Calculated properties

Task: estimate the r2SCAN+SOC result for the neutral germanium vacancy (V_Ge) (next to 1 Ge, 2 Rh and 2 Ru) in La₂Ru₃RhGe₄ (space group P4̄m2) (30-atom supercell).
Answer: DOS within ~0.4 eV of E_F 0.529 states/eV per atom